1. p(2×2)-O/Ir(111) (0.25 ML, fcc hollow), surface Ir atom (bonded to O and 9 Ir, and to Zr of the adsorbate; 1.3 Å below the adsorbate-free surface's top heavy atom) beside intact adsorbed Zr(NMe2)4, at a coverage of 0.98/nm²: r2SCAN+rVV10 Ir-O bond distance 2.11 Å, minimum bond distance r_min(Ir–Ir) 2.61 Å, largest bonded Ir–Ir distance 2.83 Å, Ir–Zr bond length to the adsorbate 2.79 Å